{"formula": "FeCuC5N6O", "sg": "I4mm, tetragonal", "case": "(001) in-plane biaxial strain of +2.4%", "xc": "PBEsol+U", "magnetic moment [μB per atom]": 0.07}
{"formula": "rock-salt scandium monoselenide", "sg": "Fm-3m, cubic", "case": "(001) in-plane biaxial strain of +1%", "xc": "MS1", "density of states within about 0.2 eV of the Fermi level [states/eV per atom]": 0.612, "mean Fermi velocity [10⁵ m/s]": 6.630, "energy relative to the unstrained cell [meV/atom]": 2.010, "mean in-plane stress, positive in tension [GPa]": 2.132}
{"formula": "Nb3CuN", "sg": "Pm-3m, cubic", "xc": "MACE-MPA-0 (machine-learned potential)", "lowest optical phonon at the zone centre (negative if imaginary) [cm⁻¹]": 117.9}
{"formula": "Cu2ZnPbS4", "sg": "I-42m", "xc": "TASK", "calculated band gap [eV]": 0.00}
{"formula": "Pb2Ti3O8", "sg": "C2/m", "case": "+1.5% biaxial strain in the (010) plane", "xc": "DFT-PBEsol", "energy relative to the unstrained cell [meV/atom]": 2.788, "mean in-plane stress, positive in tension [GPa]": 2.129}
{"formula": "TaTiN2", "sg": "Pmn2_1, orthorhombic", "case": "lattice parameters set to TaWN2 values", "xc": "DFT-r2SCAN", "mean distance to the nearest neighbour [Å]": 2.002, "mean distance from the Ti site to its 4 nearest neighbours [Å]": 2.026}
{"formula": "HgHI", "sg": "P1, triclinic", "xc": "SG4", "mean electronic relative permittivity": 5.259, "long-wavelength refractive index (mean over directions)": 2.293}
{"formula": "MgTi2Au3", "sg": "P4/mmm, tetragonal", "xc": "DFT-r2SCAN", "formation energy [eV per atom]": -0.49}